DFT results

- wurtzite MgSe: the RPA on two polymorphs RPA correction to the energy relative to the starting structure 0.0 meV per atom, RPA relative energy (starting structure as zero) 0.0 meV per atom, decrease in energy relative to the starting polymorph on applying the RPA 0.0 meV per atom
- SiO2 (space group #180): the RPA on two polymorphs RPA correction to the energy relative to the starting structure 0.0 meV per atom, RPA relative energy (starting structure as zero) 0.0 meV per atom, decrease in energy relative to the starting polymorph on applying the RPA 0.0 meV per atom
- zavaritskite (BiOF) (space group P4/nmm): the RPA on two polymorphs RPA correction to the energy relative to the starting structure 0.0 meV per atom, RPA relative energy (starting structure as zero) 0.0 meV per atom
- zircon-type HoVO4: the RPA on two polymorphs RPA correction to the energy relative to the starting structure 0.0 meV per atom, RPA relative energy (starting structure as zero) 0.0 meV per atom
- Rb2GeF6 (space group P63mc): the RPA on two polymorphs RPA correction to the energy relative to the starting structure 0.0 meV per atom, RPA relative energy (starting structure as zero) 0.0 meV per atom, decrease in energy relative to the starting polymorph on applying the RPA 0.0 meV per atom
- Bi2ZnTiO6 (space group #8): the RPA on two polymorphs RPA correction to the energy relative to the starting structure 0.0 meV per atom, RPA relative energy (starting structure as zero) 0.0 meV per atom
- Ge3N4 (space group P31c): the RPA on two polymorphs RPA correction to the energy relative to the starting structure 0.0 meV per atom, RPA relative energy (starting structure as zero) 0.0 meV per atom, decrease in energy relative to the starting polymorph on applying the RPA 0.0 meV per atom
- β-Ca2SiO4 (space group P21/c): the RPA on two polymorphs RPA correction to the energy relative to the starting structure 0.0 meV per atom, RPA relative energy (starting structure as zero) 0.0 meV per atom, decrease in energy relative to the starting polymorph on applying the RPA 0.0 meV per atom
- AlPO4 (space group P21): the RPA on two polymorphs RPA correction to the energy relative to the starting structure 0.0 meV per atom, RPA relative energy (starting structure as zero) 0.0 meV per atom
- hexagonal-diamond Ge (space group #194): the RPA on two polymorphs RPA correction to the energy relative to the starting structure 0.0 meV per atom, RPA relative energy (starting structure as zero) 0.0 meV per atom
- Rh2O3(II)-type Ga2O3: the RPA on two polymorphs RPA correction to the energy relative to the starting structure 0.0 meV per atom, RPA relative energy (starting structure as zero) 0.0 meV per atom
- α-Zn3(PO4)2: the RPA on two polymorphs RPA correction to the energy relative to the starting structure 0.0 meV per atom, RPA relative energy (starting structure as zero) 0.0 meV per atom
- cubic PbTiO3 (space group #221): the RPA on two polymorphs RPA correction to the energy relative to the starting structure 0.0 meV per atom, RPA relative energy (starting structure as zero) 0.0 meV per atom
- HP-Bi2O3 (space group P31c): the RPA on two polymorphs RPA correction to the energy relative to the starting structure 0.0 meV per atom, RPA relative energy (starting structure as zero) 0.0 meV per atom
- Ca3N2 (space group #12): the RPA on two polymorphs RPA correction to the energy relative to the starting structure 0.0 meV per atom, RPA relative energy (starting structure as zero) 0.0 meV per atom
- MgZn3S4 (space group #215): the RPA on two polymorphs RPA correction to the energy relative to the starting structure 0.0 meV per atom, RPA relative energy (starting structure as zero) 0.0 meV per atom
- beta-NbO(PO4) (space group #62): the RPA on two polymorphs RPA correction to the energy relative to the starting structure 0.0 meV per atom, RPA relative energy (starting structure as zero) 0.0 meV per atom